Computed values

| Formula | Space group | Method | Density [g/cm³] | Mean distance to the nearest neighbour [Å] | Lattice constant a [Å] | Lattice constant c [Å] | Mean distance from the Mn site to its 4 nearest neighbours [Å] | observed |
|---|---|---|---|---|---|---|---|---|
| hexagonal Mn1 O1 | P6_3mc, hexagonal | r2SCAN | 4.330 | 2.065 | 3.402 | 10.86 | 2.068 | Mn1 O1 (rock salt, Fm-3m): density 5.365 g/cm³ (298 K, X-ray) |